crystal	space group	system	theory	result
α-MnTe	-	-	r²SCAN + SOC	magnetocrystalline anisotropy constant -0.46 MJ/m³; E_MAE -0.14 meV per magnetic atom
tetragonal Fe₂Mn	I4₁/amd	-	r²SCAN	spectral position of the reflectivity minimum 440 nm; reflectance at the local minimum of the reflection spectrum 52 %
TlEuPS4	Pnma	-	r²SCAN+rVV10	maximum local spin magnetic moment μ_spin within a sphere 6.83 μB; energy of the lowest competing magnetic order relative to the lowest altermagnetic order -0.1 meV per magnetic atom
tetragonal NpOI	P4/nmm	237Np Mössbauer effect	r²SCAN+rVV10	Np Mössbauer isomer shift with respect to NpAl₂ 26 mm/s